Task: estimate the r2SCAN result for neutral interstitial oxygen (O$_{i}$) in In$_3$Zn$_8$La$_3$ [C2/m] (28-atom supercell, elemental reference states).
Answer: ΔE$_f$ -3.1 eV